Calculated properties

HfTiO4 in Pmn21, +1.5% biaxial strain in the (001) plane by DFT-PBEsol -> strain energy 2.554 meV atom⁻¹, mean in-plane stress (negative in compression) 1.556 GPa
InSc$_2$YN$_4$ in I-4m2, under biaxial strain of -0.75% in the (001) plane by optB88-vdW -> strain energy 1.565 meV atom⁻¹, mean in-plane stress (negative in compression) -2.669 GPa
Zn$_3$Cd$_4$MgO$_8$ in Pm, uniaxially strained by +1.2% along [001] by DFT-PBEsol -> strain energy 0.466 meV atom⁻¹, uniaxial stress (+ tensile, − compressive) 0.943 GPa
Zn$_3$Mg$_2$O$_5$ in Imm2, under biaxial strain of -2.25% in the (001) plane by DFT-PBEsol -> strain energy 4.067 meV atom⁻¹, mean in-plane stress (negative in compression) -2.437 GPa
In$_5$P$_4$As in I-4m2, under biaxial strain of -1.5% in the (001) plane by PET-MAD-S 1.6+D3(BJ) (machine-learned potential) -> strain energy 2.894 meV atom⁻¹, mean in-plane stress (negative in compression) -1.215 GPa
Co$_3$Fe in P4/mmm, ε$_{biax}$ = +2% in the (100) plane, all other strains zero by DFT-PBE (remark: doubtful) -> strain energy 11.55 meV atom⁻¹
W$_2$NbTaC$_2$N$_2$ in Pmm2, under biaxial strain of +3% in the (001) plane by DFT-r2SCAN (remark: doubtful) -> strain energy 47.53 meV atom⁻¹
ZrHf$_3$O$_8$ in P-4m2, ε$_{biax}$ = +3% in the (100) plane, all other strains zero by DFT-PBEsol -> strain energy 22.27 meV atom⁻¹, mean in-plane stress (negative in compression) 10.29 GPa
Mo$_3$NbS$_3$Se$_2$Te$_3$ in Pm, uniaxially strained by +2.25% along [100] by PBE+D3(BJ) -> strain energy 3.836 meV atom⁻¹, uniaxial stress (+ tensile, − compressive) 2.925 GPa
chalcopyrite ZnSiAs2 in I-42d, -3% biaxial strain in the (001) plane by PET-OMat-S (machine-learned potential) -> strain energy 14.72 meV atom⁻¹, mean in-plane stress (negative in compression) -3.653 GPa
silica in P6$_3$22, under biaxial strain of +1.5% in the (11-20) plane by CHGNet 0.3.0 (machine-learned potential) -> strain energy 3.633 meV atom⁻¹, mean in-plane stress (negative in compression) 2.410 GPa
Ni$_3$Co$_3$Fe$_2$ in P-4m2, under biaxial strain of -1% in the (001) plane by MEAM (force field) -> strain energy 1.935 meV atom⁻¹, mean in-plane stress (negative in compression) -2.798 GPa
MoW in Cmme, under biaxial strain of +2% in the (010) plane by MACE-MPA-0 (machine-learned potential) -> strain energy 19.06 meV atom⁻¹, mean in-plane stress (negative in compression) 9.192 GPa
Nb$_2$Ti$_2$CN$_3$ in I4/mmm, +1.2% shear, axes [110] and [001] by PET-MAD-S 1.6 (machine-learned potential) -> strain energy 0.408 meV atom⁻¹, shearing stress (τ) 1.068 GPa
LuGaAl2O6 in R3, -1.2% biaxial strain in the (10-10) plane by CHGNet 0.3.0 (machine-learned potential) -> strain energy 2.557 meV atom⁻¹, mean in-plane stress (negative in compression) -3.340 GPa
Pb4SSeTe2 in P2/m, +5.4% [100]/[010] shear strain by PET-MAD-S 1.6 (machine-learned potential) -> strain energy 6.970 meV atom⁻¹, shearing stress (τ) 1.314 GPa
MgLi$_4$ in C2/m, under biaxial strain of +1.5% in the (001) plane by MACE-MPA-0 (machine-learned potential) -> strain energy 1.319 meV atom⁻¹, mean in-plane stress (negative in compression) 0.679 GPa
GaInSSe in P-6m2, [0001] axis strained by -3%, remaining dimensions unchanged by SevenNet-0+D3(BJ) (machine-learned potential) -> strain energy 2.996 meV atom⁻¹, uniaxial stress (+ tensile, − compressive) -1.378 GPa
Al$_2$GaPAs$_2$ in P3m1, under biaxial strain of -3.6% in the (0001) plane by GFN1-xTB (tight binding) -> strain energy 27.16 meV atom⁻¹, mean in-plane stress (negative in compression) -5.806 GPa
Sb2Pb2O7 in Fd-3m, -2% uniaxial strain along [110] by DFT-PBE -> strain energy 2.301 meV atom⁻¹, uniaxial stress (+ tensile, − compressive) -4.371 GPa
HfSSe, sheet, +1.6% uniaxial strain along a shortest lattice vector, other dimensions held by DFT (LDA) -> strain energy 1.905 meV atom⁻¹, uniaxial membrane stress (negative in compression) 1.242 N/m
Al$_2$PAs in R3m, [0001] axis strained by +3%, remaining dimensions unchanged by DFT-PBE -> strain energy 8.922 meV atom⁻¹, uniaxial stress (+ tensile, − compressive) 4.221 GPa
RbFeCl3 in P63/mmc, #194, under biaxial strain of +1% in the (0001) plane by MACE-MPA-0 (machine-learned potential) -> strain energy 0.530 meV atom⁻¹, mean in-plane stress (negative in compression) 0.303 GPa
trigonal Se in P3221, -2.4% biaxial strain in the (10-10) plane by PET-OMat-S+D3(BJ) (machine-learned potential) -> strain energy 4.173 meV atom⁻¹, mean in-plane stress (negative in compression) -1.079 GPa
Cs2AgInCl6 double perovskite in Fm-3m, -1% uniaxial strain along [111] by DFT-PBEsol -> strain energy 0.309 meV atom⁻¹, uniaxial stress (+ tensile, − compressive) -0.307 GPa
AlB2-type erbium disilicide, uniaxially strained by +2% along [0001] by MACE-MPA-0 (machine-learned potential) -> strain energy 2.842 meV atom⁻¹, uniaxial stress (+ tensile, − compressive) 2.406 GPa
Co$_4$GeSi$_3$ in R3, under biaxial strain of +1% in the (10-10) plane by PET-OMat-S+D3(BJ) (machine-learned potential) -> strain energy 2.668 meV atom⁻¹, mean in-plane stress (negative in compression) 3.898 GPa
GeSiO$_4$ in P-42$_1$m, under biaxial strain of -1.2% in the (100) plane by rigid-ion Morse (force field) -> strain energy 4.734 meV atom⁻¹, mean in-plane stress (negative in compression) -7.199 GPa
B1 sodium fluoride, under biaxial strain of +0.75% in the (111) plane by DFT (LDA) -> strain energy 0.379 meV atom⁻¹, mean in-plane stress (negative in compression) 0.709 GPa
CdHgSeTe in Pmm2, under biaxial strain of -1.5% in the (010) plane by DFT-r2SCAN -> strain energy 3.303 meV atom⁻¹, mean in-plane stress (negative in compression) -1.024 GPa
Ni$_3$PtSiGe$_3$ in Pm, under biaxial strain of -2.4% in the (001) plane by PET-OMat-S (machine-learned potential) -> strain energy 10.20 meV atom⁻¹, mean in-plane stress (negative in compression) -4.935 GPa
Ga$_8$P$_7$Sb in Cm, [010] axis strained by +4.5%, remaining dimensions unchanged by PET-OMat-S (machine-learned potential) -> strain energy 16.45 meV atom⁻¹, uniaxial stress (+ tensile, − compressive) 5.154 GPa